DFT results

(11-20) C$_7$Si surface (P3m1), t$_{film}$ = 6.6 Å by GGA-PBEsol => surface formation energy 2.18 J m⁻²
HfN (P63/mmc), (10-10) surface, 5.5 Å film by GGA-PBEsol => surface formation energy 2.45 J m⁻²
Ti4Al2CN (P-3m1), (10-10) surface, 10.5 Å film by GGA-PBEsol (remark: doubtful: it includes the strain energy of another functional's geometry) => surface formation energy 2.95 J m⁻²
(11-20) Na$_3$LiS$_4$ surface (P-6m2), t$_{film}$ = 10.8 Å by GGA-PBE (remark: doubtful: it includes the strain energy of another functional's geometry) => surface formation energy 0.33 J m⁻²